Calculated properties

Q: What does DSH give for O₂PbSr (P3̄m1) (cell parameters taken from BaSrO₂)?
A: The computed smallest direct gap is 2.346 eV.

When unstrained Cu2ZnSiS4 (wurtz-stannite, Pmn21) is measured, the smallest direct gap is 3.32 eV (300 K).
Task: estimate the r2SCAN meta-GGA result for CZSiS (Pc) (biaxially strained by -1.5% in the (001) plane).
Answer: computed smallest direct gap 2.220 eV

Task: estimate the HSEsol result for AlH₆Lu (R3̄m).
Answer: computed smallest direct gap 3.628 eV

Q: What does DD-RSH-CAM give for Br₂Cl₄Rb₂S (I4/mmm)?
A: The computed smallest direct gap is 3.973 eV.

In the lab, Ar (Fm-3m) shows a band gap of 14.3 eV (solid, solid, not at room temperature).
Q: What does DFT-LDA give for fcc argon (Fm3̄m)?
A: The computed smallest direct gap is 8.388 eV.

Task: estimate the HSE06 hybrid DFT result for Ga₄InP₃Sb₂ (Imm2).
Answer: computed smallest direct gap 0.773 eV

Q: What does HSE06+D3 give for dimorphite (tetraarsenic trisulfide) (biaxially strained by +0.5% in the (001) plane)?
A: The computed smallest direct gap is 2.985 eV, the energy relative to the unstrained cell is 0.031 meV/atom and the mean in-plane stress, positive in tension is 0.061 GPa.

Task: estimate the revPBE0 result for AgS₈Sc₅ (F4̄3m) (biaxially strained by +1% in the (111) plane).
Answer: computed smallest direct gap 3.179 eV

Q: What does GW (G₀W₀@r2SCAN) give for C2H12B2N2 (P21/c)?
A: The computed smallest direct gap is 9.409 eV.

Q: What does HSE06 hybrid DFT give for IrLiS₂ (P3̄m1)?
A: The computed smallest direct gap is 2.404 eV, the shear modulus (Hill average) is 46.04 GPa, the Young's modulus (Hill average) is 116.5 GPa, the elastic constant C11 is 217.8 GPa, the elastic constant C12 is 67.03 GPa and the elastic constant C13 is 39.00 GPa.

Q: What does HSE06 hybrid DFT give for pyrochlore-type indium pyrosilicate (+2% biaxial strain parallel to (001), zero out-of-plane strain)?
A: The computed smallest direct gap is 3.873 eV and the mean in-plane stress, positive in tension is 11.66 GPa.

Measurements on CdGeP2 (chalcopyrite, I-42d) find a band gap of 1.72 eV (300 K, direct, undoped).
Q: What does DD-r2SCANH give for cadmium germanium diphosphide chalcopyrite (+2.4% biaxial strain parallel to (110), zero out-of-plane strain)?
A: The computed smallest direct gap is 1.280 eV and the median energy of the optical transitions is 4.234 eV.